compound  space group  method  total magnetic moment per atom [μ_B/atom]
La3FeGa5  P-62m  r²SCAN  0.00
NaBaNpCl6  P-31c  r²SCAN+rVV10  0.00
La5Pt2Si2  Cmce  r²SCAN  0.06
EuRh6Si4  P-6m2  r²SCAN  0.61
BaGaAl  P-6m2  r²SCAN  0.02
BaMnS2  P4/nmm  r²SCAN+rVV10  0.00
Ni7Zn3  C2/m  r²SCAN  0.25
GdCoH3  Cmcm  r²SCAN  0.00
In3UBr2Cl6  C2/m  r²SCAN+U  0.00
TiZnSb  P4/nmm  r²SCAN  0.11
YbFe6Ge6  P6/mmm  r²SCAN  0.00
CaOsO4  Cmcm  r²SCAN  0.00
V3Ni2Pd2As4  Pm  r²SCAN  0.14
Ba8Ni2Ag  C2/m  r²SCAN  0.04
Mg30CoAlO32  P4/mmm  r²SCAN+U  0.03
CsTl2MoCl8  P2/m  r²SCAN+U+rVV10  0.00
Nb2NiGe  P21/m  r²SCAN  0.11
Sr2CoGaN  P4/mmm  r²SCAN  0.00
CsRb(O2)Cl  Cm  r²SCAN+rVV10  0.20
RbNaCo2Cl8  P1  r²SCAN+U+rVV10  0.00
Ba2ZnTaO6  Fm-3m  r²SCAN  0.10
Cd2UTcO8  Cmmm  r²SCAN  0.00
V6Ni7  R-3m  r²SCAN  0.28
K2MnGeSe4  I-42m  r²SCAN+rVV10  0.00